formula & case & theory & result \\
\hline
gaseous CoHCl⁻ & triplet, anion of: chlorohydridocobalt & ωB97X-D3(BJ) & Co–H distance 1.596 Å; Co–Cl distance 2.216 Å; bond angle ∠(Cl–Co–H) 180 degrees \\
formation of CoH(acac) and AlH$_{2}$(acac) from Co(acac)2 and AlH$_{3}$ by gas-phase ligand exchange & acac: acetylacetonate & ωB97X-D3(BJ) & length of the newly formed Co–H bond in the first product 1.58 Å; Mayer bond order of the first product's new cobalt–hydrogen bond 0.98; net atomic charge of Co in the first product by Hirshfeld partitioning 0.37 e; Al-O distance (new bond, second product) 1.84 Å; Mayer bond order of the new Al-O bond in the second product 1.38; q$_{Hirshfeld}$(Al) in product 2 0.41 e \\